Calculations on interstitial Ru in monoclinic HfO2 in P21/c (charge +1, spin 1/2, about Ci symmetry, nucleus: Hf with 7 O at 2.03 to 2.28 Å, 4.72 Å from the atom with the most spin, mean of 2 alike) with HSE (remark: hardly checked against measurements for such a metal; the isotropic part lacks core polarization) yield a ¹⁷⁷Hf HFC principal value Aii (lowest in magnitude) of 8.77 MHz, a hafnium-177 hyperfine interaction tensor eigenvalue with the middle absolute value of 8.97 MHz and a hafnium-177 hyperfine interaction tensor eigenvalue farthest from zero of 11.5 MHz. With HSE, we obtain for Al on Hf's site next to a vacancy of O in HfZrO4 in Pc (polar orthorhombic phase, Hf and Zr in alternate (001) planes, charge 0, spin 1/2, on the O site with 2 Hf and 2 Zr at a mean 2.19 Å, about C1 symmetry, nucleus: Hf with 7 O at 2.07 to 2.25 Å, 3.77 Å from the atom with the most spin) (remark: hardly checked against measurements for such a metal; the isotropic part lacks core polarization) a ¹⁷⁷Hf HFC principal value Aii (lowest in magnitude) of 12.6 MHz, a hafnium-177 hyperfine interaction tensor eigenvalue with the middle absolute value of 12.8 MHz and a hafnium-177 hyperfine interaction tensor eigenvalue farthest from zero of 14.3 MHz. With HSE, we obtain for a Si-on-Hf antisite in zircon-type hafnium orthosilicate (charge -1, spin 1/2, about C1 symmetry, nucleus: Hf with 8 O at 2.07 to 2.27 Å, 6.85 Å from the atom with the most spin) (remark: the isotropic part lacks core polarization) a ¹⁷⁷Hf HFC principal value Aii (lowest in magnitude) of 2.11 MHz, a hafnium-177 hyperfine interaction tensor eigenvalue with the middle absolute value of 2.16 MHz and a hafnium-177 hyperfine interaction tensor eigenvalue farthest from zero of 2.51 MHz.